DFT results

C2H2 on Si-terminated tetragonal MoSi2(112) by detailed balance with unit sticking on rev-vdW-DF2 (remark: this method missed its lab check on binding energies) -> log10(k_des/s⁻¹) at 200 °C -6.7, log10(k_des/s⁻¹) at 300 °C -2.5, log10(k_des/s⁻¹) at 400 °C 0.4
bare Ir(111), C atom (bonded to H and 2 C, and to Ir of the surface; C-C 1.44 to 1.45 Å, C-surface Ir 2.34 Å) of intact adsorbed CoCp2, coverage 0.98 per nm² by r2SCAN ΔSCF on r2SCAN+rVV10 geometries (remark: not checked against measurements; partly dissociated, with a bond stretched by over 18%) -> E_B(C 1s) + Φ(adsorbate-free surface) − E_B(C 1s of C bonded to 4 H in gas-phase CH4) -1.04 eV, initial-state contribution to ΔCEBE(C 1s) w.r.t. C bonded to 4 H in an isolated CH4 molecule, with the work function φ of the adsorbate-free slab added 3.25 eV, screening contribution to the C 1s binding energy shift with respect to C bound to 4 H in gaseous CH4, with the work function of the adsorbate-free surface added -4.29 eV
bare Co(0001), reaction [C5H7O2]* + Ru(tmm)(CO)3 → [C5H7O2]Ru(tmm)(CO)2* + CO (Ru(tmm)(CO)3 = tricarbonyl(trimethylenemethane)ruthenium) at a full inhibitor layer of acetylacetone (enol) (bound by Hacac → C5H7O2* + ½ H2; 2.7 per nm²), less one molecule per cell,, 1.47 nm² cell by r2SCAN+rVV10 (remark: not checked against measurements; other bonds change too) -> reaction energy to the adsorbed products, relative to the separated reactants -1.02 eV, ΔE_rxn (separated reactants → separated products) -0.27 eV
amorphous Ga-Zn oxide (Ga:Zn = 1:1), Zn atom (bonded to 5 O; to 4 O without the defect; 2.49 Å from the defect) at interstitial H (charge +1; as a hydroxyl; nearest metals Ga at 2.2 Å, Zn at 2.4 Å, Zn at 2.5 Å, Zn at 2.6 Å and Ga at 2.7 Å) by DFT-r2SCAN (remark: such values missed their lab check; a learned potential made the glass) -> nuclear quadrupole coupling constant C_Q of ⁶⁷Zn -22.2 MHz, asymmetry parameter of the nuclear quadrupole interaction 0.57
Si (Fd-3m), interstitial silicon atom at a 30° Shockley partial dislocation, Burgers vector 1/6⟨112⟩, line along ⟨110⟩, glide plane (111), core structure: glide set, with its core atoms paired along the line, one defect per 15.4 Å of line by DFT-r2SCAN -> lowest-energy site to core center distance (q = 0) 2.1 Å, excess Voronoi volume, in the undecorated dislocation core, of the lowest-energy site for defect charge 0 5.0 %
ZnInGaO4 (R3m), Hf on Ga's site, ordered model, charge +1, no free-carrier scattering, 1e20 defects/cm³, averaged over directions by PBEsol (partly with r2SCAN force constants) + T-matrix and Boltzmann transport (remark: the same calculation in r2SCAN missed its lab check on dopants that give free carriers; the defect's scattering is probably a little low; the real, disordered material conducts heat much less well) -> phonon thermal conductivity at 300 K with mean free paths limited to 20 nm by boundary scattering 4.89 W/(m·K), phonon thermal conductivity at 300 K with mean free paths limited to 100 nm by boundary scattering 8.31 W/(m·K), phonon thermal conductivity at 300 K with mean free paths limited to 1000 nm by boundary scattering 13.8 W/(m·K)
wurtzite AlN co-doped with Mg (8.33% of cation sites) and Hf (8.33% of cation sites), (0001) film, -2% biaxial strain, one Al40Mg4Hf4N48 SQS by r2SCAN+rVV10 (remark: this method missed its lab check) -> high-frequency dielectric constant perpendicular to the c axis 4.46, high-frequency dielectric constant parallel to the c axis 4.74
clean, distorted cubic TaN(100) surface, N atom (bonded to 2 C and Hf, and to Ta of the surface; one of 3 alike) of intact adsorbed HfCp(NMe2)3, surface concentration Γ = 0.65 nm⁻² by r2SCAN ΔSCF on r2SCAN+rVV10 geometries (remark: its lab check passed, but had no case like this; the thin slab distorts; the surface is metastable, as it has a lower form; the slab is probably too thin, so it may be 0.4 eV off; a bond of the surface opens) -> binding energy E_b of the nitrogen 1s level with respect to the Fermi energy after calibration to one experimental line 399.02 eV, N 1s binding energy shift relative to the substrate peak 0.59 eV, initial-state part of BE(N 1s) − BE(substrate N 1s) -0.56 eV, final-state (screening) contribution to the N 1s binding energy shift from the substrate line 1.15 eV
hydroxylated α-cristobalite SiO2(101) (4.9 OH/nm², single silanols), etch step (*O)3Si(OCH3) + HF(g) → (*O)2SiF(OCH3) + *OH (HF breaking the Si-O back bond), 1.63 nm² surface cell by transition-state theory on HSE06-D3(BJ)//r2SCAN+rVV10 with a ωB97M-V cluster correction (remark: r2SCAN+rVV10 missed its lab check on barriers) -> log₁₀ of the barrier-crossing rate (s⁻¹ per free site) from the gas phase at 250 °C and 1 Torr -7.1, log₁₀ of the barrier-crossing rate (s⁻¹ per free site) from the gas phase at 600 °C and 1 Torr -3.3, log10 of the rate constant in s⁻¹ for passage from the adsorbed state through the TS at 25 °C -14.6, log10 of the rate constant in s⁻¹ for passage from the adsorbed state through the TS at 250 °C -2.9, log10 of the rate constant in s⁻¹ for passage from the adsorbed state through the TS at 600 °C 3.3
the reaction acac* + CH3CH2OH* → Hacac* + CH3CH2O* on Rh(111), Hacac: acetylacetone (enol), acac: acetylacetonate by optB88-vdW//rev-vdW-DF2 (remark: not checked against measurements) -> Δ_rE for separately adsorbed species -0.09 eV
hexafluoroacetylacetone (enol) adsorbed on fluorinated α-Al2O3(0001), with 15.3 bridging F per nm², associative (non-dissociative) adsorption at 0.73 nm⁻² by rev-vdW-DF2//r2SCAN+rVV10 (remark: not checked against measurements) -> electronic adsorption energy ΔE_ads, exothermic negative -0.42 eV
HfO2 (Pca21), interstitial H next to interstitial O, charge +1, at a 3-fold site of O, C1 symmetry, atom: the defect's H, with 1 O and 2 Hf as neighbours by DFT-r2SCAN (remark: the structure may be metastable in r2SCAN) -> H...O separation to the closest acceptor toward which the O-H bond is directed 2.11 Å, O···O distance to the nearest acceptor that the O–H bond points toward 2.69 Å, ∠O–H···O (nearest acceptor faced by O–H) 117 deg
Ru(0001), with a quarter layer of O in hcp hollows (2×2), N atom (bonded to 2 C and Mo; N-C 1.45 to 1.46 Å, N-Mo 2.00 Å) of intact adsorbed Mo(NMe2)4, coverage 0.99 per nm² by RPBE ΔSCF on r2SCAN+rVV10 geometries (remark: its lab check passed, but had no case like this; partly dissociated, with a bond stretched by over 18%) -> binding energy E_b of the nitrogen 1s level with respect to the Fermi energy after calibration to one experimental line 397.85 eV
non-crystalline In–Ga–Zn oxide with [In]:[Ga]:[Zn] = 3:2:1, O atom (bonded to 1 In and 2 Ga; 3.59 Å from the defect) at an O vacancy (charge 0; the missing O was bonded to 2 In and 1 Ga; nearest metals In at 1.8 Å, In at 2.3 Å, Ga at 2.6 Å, Ga at 3.0 Å and Ga at 3.3 Å) by HSE06 on r2SCAN geometries (remark: such values missed their lab check; a learned potential made the glass; it may ionize in a larger cell) -> oxygen-17 quadrupolar coupling C_Q 6.31 MHz
capture of a free electron by vapor-phase AlCl(NiPr2) with dissociation to AlCl⁻ + NiPr2 by B2GP-PLYP-D3(BJ)//ωB97X-D3(BJ) (remark: not checked against measurements) -> minimum energy thermochemically required for the reaction at 0 K 1.81 eV
reaction Ru(tmm)(CO)2* → Ru(tmm)(CO)* + CO* on Al-terminated RuAl(100), tmm: trimethylenemethane by harmonic transition-state theory on RPBE//rev-vdW-DF2 (remark: a bond is so stretched that an adsorbate may be little more than its pieces; the barrier may be far too high, as the path may not begin at the reactant's lowest pose) -> log10 of the rate constant of the forward reaction in s⁻¹ at 200 °C -4.4, log10 of the rate constant of the forward reaction in s⁻¹ at 300 °C -1.5, log10 of the rate constant of the forward reaction in s⁻¹ at 400 °C 0.5